Simulation summary

amorphous (In2O3)0.389(SnO2)0.333(WO3)0.278 was studied in r2SCAN+rVV10 (remark: a learned potential made the glass), where its density (d) equals 6.934 g/cc, its elastic modulus (E) equals 100 GPa, its mean coordination of the cations equals 5.78, its average bond distance equals 2.085 Å and its formation energy per atom equals -1.90 eV/atom.
Within r²SCAN, amorphous Ge39As22Se39 (at.%) (remark: a learned potential made the glass) is found to have a static dielectric constant of 18.9.